DFT results

## monoclinic CdH3SI3 (#6)
r2SCAN+rVV10 results
me*[010]: 0.22 m0
effective electron mass at 7° to the c direction: 0.32 m0
effective mass of electrons at an angle of 7° to the normal of the (100) plane: 0.44 m0

## BaCdSbF (P4/nmm)
r2SCAN+rVV10 results
me* (∥ ab): 0.14 m0
effective electron mass in the c direction: 2.8 m0

## KLuP2S6 (P-1)
r²SCAN results
effective mass of electrons at an angle of 17° to [01−1]: 0.85 m0
effective mass of electrons at an angle of 5° to [011]: 1.8 m0
effective mass of electrons at an angle of 5° to the normal of the (100) plane: 8.1 m0

## monoclinic NbF5 (#12)
r2SCAN+rVV10 results
electron effective mass in a direction tilted 20 degrees from the a axis: 3.7 m0
me*[010]: 4.2 m0

## orthorhombic RbPbPdF6 (#74)
r²SCAN results
effective electron mass in the c direction: 1.3 m0
electron m* (∥ a): 2.1 m0

## monoclinic FePdBr6 (#12)
r2SCAN+U+rVV10 results
effective mass of electrons at an angle of 2° to [10−1]: 0.38 m0
effective mass of electrons at an angle of 2° to [101]: 2.3 m0
me*[010]: 3.1 m0

## monoclinic C4H7CdIN2OS2 (#14)
r2SCAN+rVV10 results
effective mass of electrons at an angle of 12° to the normal of the (100) plane: 1.9 m0
effective electron mass at 12° to the c direction: 5.8 m0
me*[010]: 9.9 m0

## CaGeF4 (Amm2)
r²SCAN results
electron m* (∥ a): 0.58 m0
me*[010]: 0.59 m0
effective electron mass in the c direction: 0.62 m0

## monoclinic Li2ErSbS4 (#10)
r²SCAN results
me*[010]: 0.22 m0
effective electron mass in the c direction: 0.46 m0
effective electron mass along a*: 13 m0

## monoclinic C6H4Cl2N2NiO (#13)
r2SCAN+rVV10 results
electron m* (∥ a): 1.9 m0
me*[010]: 4.0 m0
conduction-band effective mass normal to the (001) plane: 4.8 m0

## C12H6O2Br4 (C2)
r2SCAN+rVV10 results
electron effective mass in a direction tilted 22 degrees from the perpendicular to the ab plane: 2.1 m0
me*[010]: 3.5 m0
effective mass of electrons at an angle of 7° to [10−1]: 8.1 m0

## ternary skutterudite Ge3Ir2Se3 (R-3)
r²SCAN results
me* (∥ ab): 0.48 m0
effective electron mass in the c direction: 0.37 m0